Simulation summary

Q: What does DFT-PBE give for Lu1 Ni12 P7 Sc1 (space group #174)?
A: The maximum local spin moment is 0.000 μ_B.